Computed values

With one-shot HSE06 on r²SCAN+rVV10 orbitals and geometries, we obtain for an isolated slab with 6 metal-atom layers built from bulk P21/c Hf0.5Zr0.5O2 in the (111) orientation (Hf and Zr in alternate planes, bare, doped with 1 Ge for Hf per 49 Å² cell, dopants in the outermost cation layer) (remark: the same calculation in r2SCAN+rVV10 missed its lab check; includes a lasting rearrangement of the host) a Ge segregation energy from the middle of the slab, negative values favourable of -1.053 eV per Ge.